{"compound": "orthorhombic SrZnSb2", "space_group": "Pnma", "system": "r2SCAN-optimized geometry with lattice parameters b < c < a", "method": "LAK", "remark": "without dispersion, so weakly bound layers or chains may lie too far apart; its Fermi surface is small, so slight doping could change this greatly", "Sharvin conductance per unit area through the (111) plane [×10¹⁵ S/m²]": 0.0208}
{"compound": "hexagonal LaPdCd", "space_group": "P-62m", "system": "crystal structure from r2SCAN", "method": "r2SCAN + spin-orbit coupling", "Sharvin conductance per unit area through the (0001) plane [×10¹⁵ S/m²]": 0.511, "Sharvin conductance per unit area through the (10-10) plane [×10¹⁵ S/m²]": 0.332, "Sharvin conductance per unit area through the (11-20) plane [×10¹⁵ S/m²]": 0.332, "Sharvin conductance per unit area through the (10-11) plane [×10¹⁵ S/m²]": 0.491}
{"compound": "orthorhombic NbPt3", "space_group": "Pmmn", "system": "r2SCAN-optimized geometry with lattice parameters a < c < b", "method": "LAK", "Sharvin conductance per unit area through the (111) plane [×10¹⁵ S/m²]": 0.494}
{"compound": "Sr2Au6Zn3", "space_group": "R-3c", "system": "r2SCAN structure", "method": "r2SCAN + spin-orbit coupling", "Sharvin conductance per unit area through the (0001) plane [×10¹⁵ S/m²]": 0.382, "Sharvin conductance per unit area through the (10-10) plane [×10¹⁵ S/m²]": 0.385, "Sharvin conductance per unit area through the (11-20) plane [×10¹⁵ S/m²]": 0.379, "Sharvin conductance per unit area through the (10-11) plane [×10¹⁵ S/m²]": 0.386}
{"compound": "I", "space_group": "Immm", "system": "r2SCAN structure, axes a < b < c", "method": "HSE06", "remark": "without dispersion, so weakly bound layers or chains may lie too far apart; the lattice has imaginary phonons at 295 K in one or more functionals", "Sharvin conductance per unit area through the (001) plane [×10¹⁵ S/m²]": 0.0245, "Sharvin conductance per unit area through the (100) plane [×10¹⁵ S/m²]": 0.714, "Sharvin conductance per unit area through the (010) plane [×10¹⁵ S/m²]": 0.298, "Sharvin conductance per unit area through the (110) plane [×10¹⁵ S/m²]": 0.627, "Sharvin conductance per unit area through the (101) plane [×10¹⁵ S/m²]": 0.666, "Sharvin conductance per unit area through the (011) plane [×10¹⁵ S/m²]": 0.267}
{"compound": "rock-salt LaS", "space_group": "Fm-3m", "system": "r2SCAN structure", "method": "r2SCAN", "remark": "without dispersion, so weakly bound layers or chains may lie too far apart", "Sharvin conductance per unit area through the (001) plane [×10¹⁵ S/m²]": 0.640, "Sharvin conductance per unit area through the (110) plane [×10¹⁵ S/m²]": 0.662, "Sharvin conductance per unit area through the (111) plane [×10¹⁵ S/m²]": 0.672}
{"compound": "tetragonal LaNiSi", "space_group": "I4_1md", "system": "crystal structure from r2SCAN", "method": "HSE06", "Sharvin conductance per unit area through the (001) plane [×10¹⁵ S/m²]": 0.246, "Sharvin conductance per unit area through the (100) plane [×10¹⁵ S/m²]": 0.380, "Sharvin conductance per unit area through the (110) plane [×10¹⁵ S/m²]": 0.421, "Sharvin conductance per unit area through the (101) plane [×10¹⁵ S/m²]": 0.377, "Sharvin conductance per unit area through the (111) plane [×10¹⁵ S/m²]": 0.416}
{"compound": "hexagonal Ni2HfSb", "space_group": "P6_3/mmc", "system": "crystal structure from r2SCAN", "method": "r2SCAN + spin-orbit coupling", "Sharvin conductance per unit area through the (0001) plane [×10¹⁵ S/m²]": 0.289, "Sharvin conductance per unit area through the (10-10) plane [×10¹⁵ S/m²]": 0.557, "Sharvin conductance per unit area through the (11-20) plane [×10¹⁵ S/m²]": 0.561, "Sharvin conductance per unit area through the (10-11) plane [×10¹⁵ S/m²]": 0.523}
{"compound": "hexagonal NiPdSi", "space_group": "P-62m", "system": "crystal structure from r2SCAN", "method": "LAK", "Sharvin conductance per unit area through the (0001) plane [×10¹⁵ S/m²]": 0.440, "Sharvin conductance per unit area through the (10-10) plane [×10¹⁵ S/m²]": 0.353, "Sharvin conductance per unit area through the (11-20) plane [×10¹⁵ S/m²]": 0.360, "Sharvin conductance per unit area through the (10-11) plane [×10¹⁵ S/m²]": 0.409}
{"compound": "CsCl-type CaHg", "space_group": "Pm-3m", "system": "r2SCAN structure", "method": "r2SCAN", "Sharvin conductance per unit area through the (001) plane [×10¹⁵ S/m²]": 0.606, "Sharvin conductance per unit area through the (110) plane [×10¹⁵ S/m²]": 0.726, "Sharvin conductance per unit area through the (111) plane [×10¹⁵ S/m²]": 0.793}
{"compound": "Pt5InAs", "space_group": "P4/mmm", "system": "r2SCAN structure", "method": "PBEsol", "Sharvin conductance per unit area through the (001) plane [×10¹⁵ S/m²]": 0.209, "Sharvin conductance per unit area through the (100) plane [×10¹⁵ S/m²]": 0.166, "Sharvin conductance per unit area through the (110) plane [×10¹⁵ S/m²]": 0.171, "Sharvin conductance per unit area through the (101) plane [×10¹⁵ S/m²]": 0.183, "Sharvin conductance per unit area through the (111) plane [×10¹⁵ S/m²]": 0.177}
{"compound": "MnP-type tungsten monophosphide", "system": "r2SCAN-optimized geometry with lattice parameters b < a < c", "method": "r2SCAN", "Sharvin conductance per unit area through the (111) plane [×10¹⁵ S/m²]": 0.451}
{"compound": "B19 MoRh", "method": "r2SCAN + spin-orbit coupling", "remark": "not checked against measurements; the lattice has imaginary phonons at 295 K in one or more functionals", "Sharvin conductance per unit area through the (111) plane [×10¹⁵ S/m²]": 1.24, "⟨G/A⟩ in the ballistic limit, averaged over all plane normals [×10¹⁵ S/m²]": 1.16}
{"compound": "Ta3Ru5B2", "space_group": "P4/mbm", "system": "r2SCAN structure", "method": "LAK", "Sharvin conductance per unit area through the (001) plane [×10¹⁵ S/m²]": 0.341, "Sharvin conductance per unit area through the (100) plane [×10¹⁵ S/m²]": 0.0539, "Sharvin conductance per unit area through the (110) plane [×10¹⁵ S/m²]": 0.0596, "Sharvin conductance per unit area through the (101) plane [×10¹⁵ S/m²]": 0.325, "Sharvin conductance per unit area through the (111) plane [×10¹⁵ S/m²]": 0.311}
{"compound": "orthorhombic ruthenium diboride", "system": "r2SCAN-optimized geometry with lattice parameters a < c < b", "method": "r2SCAN", "Sharvin conductance per unit area through the (001) plane [×10¹⁵ S/m²]": 0.307, "Sharvin conductance per unit area through the (100) plane [×10¹⁵ S/m²]": 0.322, "Sharvin conductance per unit area through the (010) plane [×10¹⁵ S/m²]": 0.479, "Sharvin conductance per unit area through the (110) plane [×10¹⁵ S/m²]": 0.352, "Sharvin conductance per unit area through the (101) plane [×10¹⁵ S/m²]": 0.330, "Sharvin conductance per unit area through the (011) plane [×10¹⁵ S/m²]": 0.405}
{"compound": "hexagonal vanadium diboride", "system": "crystal structure from r2SCAN", "method": "HSE06", "Sharvin conductance per unit area through the (0001) plane [×10¹⁵ S/m²]": 1.15, "Sharvin conductance per unit area through the (10-10) plane [×10¹⁵ S/m²]": 0.919, "Sharvin conductance per unit area through the (11-20) plane [×10¹⁵ S/m²]": 0.918, "Sharvin conductance per unit area through the (10-11) plane [×10¹⁵ S/m²]": 0.994}
{"compound": "orthorhombic Ni5Al3", "space_group": "Cmmm", "system": "a < b setting", "method": "TASK", "remark": "not checked against measurements", "Sharvin conductance per unit area through the (001) plane [×10¹⁵ S/m²]": 0.657, "Sharvin conductance per unit area through the (100) plane [×10¹⁵ S/m²]": 0.654, "Sharvin conductance per unit area through the (010) plane [×10¹⁵ S/m²]": 0.458, "Sharvin conductance per unit area through the (110) plane [×10¹⁵ S/m²]": 0.578, "Sharvin conductance per unit area through the (101) plane [×10¹⁵ S/m²]": 0.642, "Sharvin conductance per unit area through the (011) plane [×10¹⁵ S/m²]": 0.628}
{"compound": "hexagonal YRh3Si2", "space_group": "P6/mmm", "system": "crystal structure from r2SCAN", "method": "HSE06", "Sharvin conductance per unit area through the (0001) plane [×10¹⁵ S/m²]": 0.760, "Sharvin conductance per unit area through the (10-10) plane [×10¹⁵ S/m²]": 0.239, "Sharvin conductance per unit area through the (11-20) plane [×10¹⁵ S/m²]": 0.243, "Sharvin conductance per unit area through the (10-11) plane [×10¹⁵ S/m²]": 0.625}
{"compound": "Ti2ReB2", "space_group": "P4/mbm", "system": "r2SCAN structure", "method": "r2SCAN + spin-orbit coupling", "Sharvin conductance per unit area through the (001) plane [×10¹⁵ S/m²]": 0.579, "Sharvin conductance per unit area through the (100) plane [×10¹⁵ S/m²]": 0.318, "Sharvin conductance per unit area through the (110) plane [×10¹⁵ S/m²]": 0.301, "Sharvin conductance per unit area through the (101) plane [×10¹⁵ S/m²]": 0.519, "Sharvin conductance per unit area through the (111) plane [×10¹⁵ S/m²]": 0.476}
{"compound": "tetragonal CaCoSi", "space_group": "P4/nmm", "system": "crystal structure from r2SCAN", "method": "PBEsol", "remark": "without dispersion, so weakly bound layers or chains may lie too far apart", "Sharvin conductance per unit area through the (001) plane [×10¹⁵ S/m²]": 0.511, "Sharvin conductance per unit area through the (100) plane [×10¹⁵ S/m²]": 0.426, "Sharvin conductance per unit area through the (110) plane [×10¹⁵ S/m²]": 0.472, "Sharvin conductance per unit area through the (101) plane [×10¹⁵ S/m²]": 0.473, "Sharvin conductance per unit area through the (111) plane [×10¹⁵ S/m²]": 0.482}